DFT-HSE06 run on tetragonal ZrTiPd14 (#123), neutral vacant Pd site (site 3 of 5), supercell of 32 atoms finished: D(E) averaged from about 0.4 eV below to about 0.4 eV above EF = 0.552 states/eV per atom
LDA (VWN) run on hexagonal Ti4N2AsSb (#187) finished: D(E) averaged from about 0.4 eV below to about 0.4 eV above EF = 0.527 states/eV per atom
DFT-r2SCAN run on monoclinic tungsten monoboride (#15) finished: D(E) averaged from about 0.4 eV below to about 0.4 eV above EF = 0.354 states/eV per atom
DFT-HSE06 run on orthorhombic Ti6RuCu5 (#35) finished: D(E) averaged from about 0.4 eV below to about 0.4 eV above EF = 0.521 states/eV per atom
DFT-HSE06 run on Nb4NiGa (P4/mcc) finished: D(E) averaged from about 0.4 eV below to about 0.4 eV above EF = 0.572 states/eV per atom
HSE12 run on cubic VRhSb (#216), neutral Sb antisite on the Rh site, supercell of 24 atoms finished: D(E) averaged from about 0.4 eV below to about 0.4 eV above EF = 0.192 states/eV per atom, spin polarization near the Fermi level = 12.37 %, total magnetic moment per cell = 14.65 μ_B, largest atomic spin magnetic moment = 2.022 μ_B
DFT-PBEsol run on SrRuRhP2 (I-4m2) finished: D(E) averaged from about 0.4 eV below to about 0.4 eV above EF = 0.356 states/eV per atom
DFT-r2SCAN run on tetragonal Co8Pt (#139), neutral vacant Co site (next to 11 Co and 1 Pt), supercell of 27 atoms finished: D(E) averaged from about 0.4 eV below to about 0.4 eV above EF = 0.805 states/eV per atom, spin polarization near the Fermi level = -65.08 %, total magnetic moment per cell = 45.06 μ_B, largest atomic spin magnetic moment = 2.061 μ_B
DFT-PBEsol run on Ti2WMoC3 (P1), Hf substituting for Ti (site 2 of 2), 1 in 8 finished: D(E) averaged from about 0.4 eV below to about 0.4 eV above EF = 0.357 states/eV per atom
r2SCAN-L run on Y2Ir4CuP3 (P-4m2), neutral Y vacancy, 40-atom cell finished: D(E) averaged from about 0.4 eV below to about 0.4 eV above EF = 0.332 states/eV per atom
DFT (LDA) run on hexagonal niobium(IV) selenide (#187), Ir-on-Nb substitution (site 1 of 3), sublattice concentration 1/12 finished: D(E) averaged from about 0.4 eV below to about 0.4 eV above EF = 0.688 states/eV per atom
HISS run on tetragonal NbIr (#123), Ca-on-Nb substitution, sublattice concentration 1/16 finished: D(E) averaged from about 0.4 eV below to about 0.4 eV above EF = 0.651 states/eV per atom